DFT results

r²SCAN+rVV10//rev-vdW-DF2 gives the reaction Rh(hfac)(CO)2(g) + 5/4 HCHO(g) → Rh(s) + 2 CF3CHO(g) + 1/2 C2H2(g) + 13/4 CO(g) + 1/4 H2(g) (hfac: hexafluoroacetylacetonate) (remark: this method missed its lab check, putting depositions too far uphill) a ΔE_elec of reaction of 4.10 eV, a reaction free energy at 200 °C with each gas at 1 bar of 0.86 eV, a reaction free energy at 300 °C with each gas at 1 bar of 0.25 eV and a reaction free energy at 400 °C with each gas at 1 bar of -0.35 eV.
RPBE//rev-vdW-DF2 predicts that the reaction Ni(iPr-amd)2(g) + 4 SiH2Cl2(g) → NiSi2(s) + 2 SiCl2(g) + 6 C2H4(g) + 4 HCN(g) + 5 H2(g) + 4 HCl(g) (iPr-amd: N,N'-diisopropylacetamidinate) (remark: this method missed its lab check, putting depositions too far uphill) has a ΔE_elec of reaction of 13.40 eV, a reaction free energy at 200 °C with each gas at 1 bar of 0.32 eV, a reaction free energy at 300 °C with each gas at 1 bar of -2.03 eV and a reaction free energy at 400 °C with each gas at 1 bar of -4.38 eV.
rev-vdW-DF2 gives the reaction ZrCpCl3(g) + 47/4 Al(CH3)3(g) → ZrAl3(s) + 23/4 Al(CH3)2Cp(g) + 3 AlCl(g) + 95/4 H2(g) (remark: this method missed its lab check, putting depositions too far uphill) a ΔE_elec of reaction of 15.69 eV, a reaction free energy at 200 °C with each gas at 1 bar of 3.73 eV, a reaction free energy at 300 °C with each gas at 1 bar of 1.99 eV and a reaction free energy at 400 °C with each gas at 1 bar of 0.19 eV.
optB88-vdW//rev-vdW-DF2 gives the reaction Ir(cod)Cp(g) + 69/4 O2(g) → Ir(s) + 13 CO2(g) + 17/2 H2O(g) (cod: 1,5-cyclooctadiene) (remark: this method missed its lab check, putting depositions too far uphill) a ΔE_elec of reaction of -72.27 eV, a reaction free energy at 200 °C with each gas at 1 bar of -73.98 eV, a reaction free energy at 300 °C with each gas at 1 bar of -74.42 eV and a reaction free energy at 400 °C with each gas at 1 bar of -74.87 eV.